First-principles data

When Cr2Li2CO2 [R-3m] is calculated with DFT (r2SCAN), the energy of formation is -1.40 eV per atom.

When SrHI [P4/nmm] is calculated with hybrid DFT (HSE06), the computed least direct gap is 4.12 eV.

We ran our DFT code (PBEsol) on MoSe2: monolayer MoSe2 with 1 Mo, 1 Ti and 1 H added, structure 1c35a1 and found that its energy from the start is 1.17 eV.

When bismuth in copper at −0.5 GPa and 300 °C is calculated with our DFT code (LDA) (remark: positive pressure is hydrostatic tension), the solute's relaxation volume is 15.4 Å³, the attempt frequency is 2.52 THz, the activation energy of the solute's diffusion is 1.44 eV and the log10 of the solute's D in cm²/s is -14.73.

When lithium-doped ZnTe with a dopant concentration of 10^17 cm⁻³, grown at 570 °C and anion share 1 is calculated with VASP (PBEsol with hybrid band edges), the log10 of the holes per cm³ is 16.94, the log10 of the compensating charge per cm³ is 15.47, the log10 of the solubility per cm³ is 19.99 and the supersaturation is -0.502 eV.

We ran r²SCAN+rVV10 on AlHF2 [C2] and found that its volume is 9.9 Å³ per atom.

We ran r²SCAN+rVV10 on NdTlTe4 [P4/nbm] (face: (0 0 1)) and found that its share of the equilibrium shape on {001} is 42 %.

When Cu3Pd on Ir(111) at 35 °C and 100 Pa is calculated with RPBE (remark: counted from water less hydrogen), the energy of adsorbed O is 0.81 eV.

We ran DFT (r2SCAN) on the (101) surface of AlPd2Ac [Pnma] and found that its work function is 2.60 eV.

When NbSBr [I-4m2] is calculated with DFT (r2SCAN), the computed band gap is 0.33 eV.

When PaAl4 [Imma] is calculated with DFT (r2SCAN), the energy of formation is -0.23 eV per atom.

Experimentally, AuSe (α, C2/m) has a band gap of 0.6 eV (bulk). We ran r²SCAN+D4 on AuSe [Fmmm] and found that its computed band gap is 0.00 eV.

When Si: the Si(001) surface with 1 As, 1 Si and 2 H added, structure b66d82 is calculated with our DFT code (PBEsol), the energy from the start is -2.45 eV.

We ran DFT (r2SCAN) on TaLaBa2O6 [P21/c] and found that its density is 7.08 g/cm³, its energy above competing phases is -31 meV/atom and its cohesive energy is 6.68 eV/atom.

When AuCd-type IrMo is calculated with DFT (r2SCAN), the density is 16.24 g/cm³, the energy above competing phases is -69 meV/atom, the cohesive energy is 6.72 eV/atom and the states at Fermi level is 0.65 per eV per atom.

When the diamond C(111) surface with 2/3 ML H and 1/3 ML OH at a strain of −1.5% is calculated with our DFT code (LDA) (remark: counted from the hydrogen-terminated face), the added surface stress is -0.240 N/m.

We ran DFT (r2SCAN) on diaspore (AlO2H) [Pnma] and found that its depth of the self-trapped hole's level is 2.43 eV and its hole self-trapping energy is 0.83 eV.

When PaLiO3 [Pm-3m] is calculated with DFT (r2SCAN), the energy of formation is -3.10 eV per atom.

We ran our DFT code (PBE) on hBN with C on B(-1,0) B(1,1) N(0,0) N(1,0) and O on N(0,-1) and Be on B(0,-1) at (−1, −1)% strain and found that its zero-phonon line is 2.431 eV, its Huang-Rhys factor S is 1.59, its radiative lifetime is 6.73 ns, its Stark dipole is 9.92 D and its triplet above the ground state is 2.06 eV.

Measurements on PdSb (P63/mmc) find a density of 9.41 g/cm³ (sudburyite, X-ray density). When sudburyite (PdSb) is calculated with r²SCAN+rVV10, the density is 9.31 g/cm³, the energy above competing phases is -28 meV/atom, the cohesive energy is 4.05 eV/atom and the states at Fermi level is 0.40 per eV per atom.

When the (310) surface of Ca4NaHO4 [I4/m] is calculated with r²SCAN+rVV10, the surface energy is 0.81 J/m².

We ran r²SCAN+rVV10 on the (010) surface of InCl [Cmcm] and found that its surface energy is 0.18 J/m².

We ran DFT (r2SCAN) on the (001) surface of ThOSe [P4/nmm] and found that its surface energy is 0.36 J/m².

When AuBaAs [P63/mmc] is calculated with r²SCAN+rVV10, the volume is 27.0 Å³ per atom.